Compound  Symmetry  Functional  Remark  Result
Lu2In3Sn3  R-3m  r2SCAN+rVV10  -  volume per atom 24 A^3/atom
La7Sn2Sb5  I4/mmm  r2SCAN+rVV10  -  magnetic moment 0.0 Bohr magnetons per atom
Sm2O2(CN2)  P-3m1  DFT (r2SCAN)  4f moments left out  magnetic moment 0.0 Bohr magnetons per atom
CaY2Sn2  P4/mbm  DFT (PBE)  -  density 5.19 g cm⁻³; energy relative to competing phases 74 meV atom⁻¹; atomization energy per atom 4.00 eV/atom; N(EF) 0.58 per eV per atom
SrTaF7  P2_1/m  DFT (r2SCAN)  -  density 5.66 g cm⁻³; energy relative to competing phases -102 meV atom⁻¹; atomization energy per atom 5.60 eV/atom
Hf2Nb4Ag  I4/mmm  DFT (PBEsol)  -  300 K nanowire resistivity for a square cross section 8 nm on a side 38.2 micro-ohm cm
rock-salt ZrC  -  r2SCAN+rVV10  -  magnetic moment 0.0 Bohr magnetons per atom
WB2O6  C2/c  DFT (r2SCAN)  -  E_form -2.4 eV/atom
Li2ThCl6  P-31m  DFT (r2SCAN)  -  magnetic moment 0.0 Bohr magnetons per atom
InAlO3  R3c  DFT (r2SCAN)  -  magnetic moment 0.0 Bohr magnetons per atom
Ba6AgInN2  P-6m2  DFT (r2SCAN)  -  volume per atom 35 A^3/atom
PbLa2S4  I-42d  hybrid DFT (HSE06)  -  calculated energy gap 2.8 eV
AlPCl8  F-43m  r2SCAN+D4  -  magnetic moment 0.0 Bohr magnetons per atom
CuGaCl4  P-42c  DFT (r2SCAN)  -  electron DOS mass 0.52 m_0; lightest-direction me* (r2SCAN) 0.54 m_0; electron effective mass in the heaviest direction 0.55 m_0; energy separation to the next conduction band at the CBM 0.82 eV; hole density-of-states effective mass 12.82 m_0; minimum eigenvalue of the hole effective-mass tensor 15.97 m_0
Rb4HfBi2S  Pm  r2SCAN+rVV10  -  magnetic moment 0.0 Bohr magnetons per atom
CsBi2Br7  P-1  r2SCAN+rVV10  -  calculated energy gap 3.2 eV